compound & symmetry & functional & result \\
\hline
sodium gadolinium sulfide (NaGdS2) & R-3m & r2SCAN & Bader volume averaged over Na sites 9.4 Å3; Bader volume averaged over Gd sites 16.6 Å3; Bader volume averaged over S sites 33.4 Å3 \\
PdPt3Rh2 & P4/mmm & r2SCAN & N(E_F) with SOC 1.54 per eV per atom \\
CaAcPuO6 & P-31c & r2SCAN & magnitude of the Pu spin magnetic moment with spin-orbit coupling 1.07 μ_B \\
C12H26N8O10Pt & P-1 & r2SCAN+rVV10 & O–H nearest-neighbor distance 0.99 Å; N–H nearest-neighbor distance 1.02 Å; C–H nearest-neighbor distance 1.08 Å; O–N nearest-neighbor distance 1.24 Å; C–O nearest-neighbor distance 1.25 Å; C–N nearest-neighbor distance 1.33 Å \\